Calculated properties

Task: estimate the r2SCAN+U result for HgCu15NdSr39O64 in No. 1.
Answer: formation energy -2.3 eV/atom

Task: estimate the r2SCAN meta-GGA result for the (102) surface of AcRh2Si2 in I4/mmm.
Answer: surface energy 1.3 J/m2